First-principles data

Formula, Space group, Case, Functional, Remark, Result
As2 Ca1 O6, P-31m, interstitial As, r2SCAN with HSE06 band edges, -, E(0/−1) - E_VBM 5.15 eV; E_CBM - E(0/−1) 0.56 eV
Co1 O6 Sc1 Sm2, P21/c, substitutional Mg on the Sc site, hybrid DFT (HSE06), further charges may be stable; 4f levels left out, E(0/−1) - E_VBM 0.94 eV; E_CBM - E(0/−1) 3.36 eV
Hg2 Te3 Zn1, Cc, "missing Te atom, Wyckoff site 4a, x = 0.14, y = 0.08, z = 0.38", hybrid DFT (HSE06), -, E(+2/0) - E_VBM 0.53 eV; E_CBM - E(+2/0) 0.13 eV
B2 Bi1 F1 O4, P32, substitutional S on the F site, hybrid DFT (HSE06), -, E(0/−1) - E_VBM 2.25 eV; E_CBM - E(0/−1) 3.70 eV
magnesium pyroborate, P-1, "substitutional C on the O site, 2i position, fractional coordinates 0.06, 0.86, 0.3", r2SCAN with HSE06 band edges, further charges may be stable, E(0/−1) - E_VBM 3.14 eV; E_CBM - E(0/−1) 4.04 eV; E(−1/−2) - E_VBM 5.51 eV; E_CBM - E(−1/−2) 1.67 eV
Ag2 La2 O2 Se1 Te1, P4mm, missing Te atom, r2SCAN with HSE06 band edges, -, E(+2/+1) - E_VBM 0.55 eV; E_CBM - E(+2/+1) 1.49 eV; E(+1/0) - E_VBM 0.59 eV; E_CBM - E(+1/0) 1.46 eV
ordered Hf0.5Zr0.5O2, Pc, "complex formed by substitutional La on the Zr site and substitutional Ga on the Hf site, ordered mixed crystal", PBE0, the host may rearrange around Ga_Hf–La_Zr(0), E(0/−2) - E_VBM 1.87 eV
BaPd(SO4)2, C2/m, Pd vacancy, r2SCAN with HSE06 band edges, further charges may be stable, E(−1/−2) - E_VBM 2.71 eV; E_CBM - E(−1/−2) 0.62 eV